Crystal & Case & Method & Remark & Reaction threshold energy from thermochemistry at 0 K [eV] \\
\hline
gas-phase ion-pair formation e⁻ + OsMe → Os⁺ + CH3⁻ + e⁻ & - & B2GP-PLYP-D3(BJ)//ωB97X-D3(BJ) & not checked against measurements & 10.93 \\
gas-phase reaction e + HfCl3Br → HfCl2Br + Cl⁺ + 2e & - & B2GP-PLYP-D3(BJ)//ωB97X-D3(BJ) & not checked against measurements & 18.14 \\
the gas-phase dissociative electron attachment e⁻ + GaCl2 → GaCl⁻ + Cl & - & CCSD(T)//ωB97X-D3(BJ) & not checked against measurements & 1.77 \\
the gas-phase dissociative electron attachment e⁻ + InCpMe → InMe + Cp⁻ & - & PBE0-D3(BJ)//ωB97X-D3(BJ) & not checked against measurements & -0.53 \\
the gas-phase dissociative electron attachment e⁻ + NH2Cl → NH2 + Cl⁻ & - & ωB97M-V//ωB97X-D3(BJ) & not checked against measurements & -0.97 \\
Br⁻ + GeBr2⁺ ion-pair channel of gas-phase GeBr3 under electron impact & - & CCSD(T)//ωB97X-D3(BJ) & not checked against measurements & 7.82 \\
gas-phase dissociative ionization e⁻ + Ge(OH)(Me-amd) → Ge(Me-amd) + OH⁺ + 2 e⁻ & Me-amd: N,N'-dimethylacetamidinato & B2GP-PLYP-D3(BJ)//ωB97X-D3(BJ) & not checked against measurements & 17.06 \\
dissociative electron capture by gaseous AsH2(NCO) to give AsH(NCO) + H⁻ & - & CCSD(T)//ωB97X-D3(BJ) & not checked against measurements & 2.22 \\
O atom elimination from WOCl4 upon gas-phase electron capture to leave the WCl4⁻ anion & - & CCSD(T)//ωB97X-D3(BJ) & not checked against measurements; a large triples correction & 3.93 \\
gas-phase dissociative electron attachment e⁻ + Si(vinyl)Cl → SiCl + C2H3⁻ & - & B2GP-PLYP-D3(BJ)//ωB97X-D3(BJ) & not checked against measurements & 2.99 \\
CClI2⁺ + Br + 2e⁻ channel in electron ionization of gaseous CClBrI2 & - & r2SCAN-D4//ωB97X-D3(BJ) & - & 9.61 \\
La(OH)⁺ + O + 2e⁻ channel in electron ionization of gaseous LaO(OH) & - & CCSD(T)//ωB97X-D3(BJ) & not checked against measurements & 12.67 \\